- Sr3NiPt5 in P-3m1, compare: mixture: RPBE against the same mixture relaxed again energy in RPBE above the mixture of its competing phases 28 meV per atom
- B5C2N5 in P3m1, compare: mixture: RPBE against the same mixture relaxed again energy in RPBE above the mixture of its competing phases 226 meV per atom
- Sr2ScO3Cl in P4/nmm, compare: mixture: RPBE against the same mixture relaxed again energy in RPBE above the mixture of its competing phases -26 meV per atom
- Co9Al in P4/m, compare: mixture: RPBE against the same mixture relaxed again energy in RPBE above the mixture of its competing phases 84 meV per atom
- Ni2Be3B in P6_3/mmc, compare: mixture: RPBE against the same mixture energy in RPBE above the mixture of its competing phases 49 meV per atom
- HfIr12In3B2 in P-4m2, compare: mixture: RPBE against the same mixture relaxed again energy in RPBE above the mixture of its competing phases 24 meV per atom
- Ir2Zn3Sn5 in C2/c, compare: mixture: RPBE against the same mixture relaxed again energy in RPBE above the mixture of its competing phases -21 meV per atom
- Mg2VO4 in Cm, compare: mixture: RPBE against the same mixture relaxed again energy in RPBE above the mixture of its competing phases 155 meV per atom